{"compound": "Cs3HICl", "space_group": "P21/m, #11", "method": "r2SCAN+rVV10", "mean atomic volume [Å³ per atom]": 40.6}
{"compound": "intermetallic Cu2PdIn", "space_group": "F-43m, #216", "method": "r2SCAN", "⟨q_Bader⟩(Cu) [e]": 0.02, "⟨q_Bader⟩(Pd) [e]": -0.60, "⟨q_Bader⟩(In) [e]": 0.56}